Compound; Case; Method; Distance from the Ge atom to its nearest neighbour, Al (charge 0) [Å]; Displacement of the Ge atom from the lattice site (charge 0) [Å]
CuAu-I AlGaAs2; Ge_As, an ordered alloy; HSE06; 2.43; 0.06